According to r2SCAN molecular dynamics, the recoil ejection of F from the surface of pristine Al(110) after an uptake of 8.9 F atoms nm⁻² (outermost F atom with 1 F-Al bond to the surface, 8.492 eV recoil along the outward surface normal, 0.90 nm² cell, 0 K, single trajectory) has a greatest force pulling the F back of 4.55 eV/Å, a rise of the F at the greatest force of 0.62 Å, an angle of its flight from the normal (as the F comes clear) of 24 degrees, a kinetic energy of its lateral motion (as the F comes clear) of 0.20 eV, a kinetic energy of the slab (as the F comes clear) of 0.63 eV and a largest displacement in the slab (as the F comes clear) of 0.48 Å.